{"formula": "ScAlN2", "sg": "C2", "xc": "PET-OMat-S+D3(BJ) (machine-learned potential)", "volume [Å³/atom]": 10}
{"formula": "Ag2Al5Ni(110) slab", "sg": "Pmm2", "case": "9.3 Å film", "xc": "GGA-PBEsol", "surface energy [J/m2]": 0.8}
{"formula": "PtSTe3Ti", "sg": "Pm", "case": "2D form, 2 layers", "xc": "PBE+D3(BJ)", "remark": "doubtful", "work function [eV]": 4.4}
{"formula": "M'-O4TaY", "sg": "P2/c", "case": "neutral yttrium-on-tantalum antisite defect, 24-atom cell, from the pure elements", "xc": "r²SCAN", "formation energy [eV]": 4.2}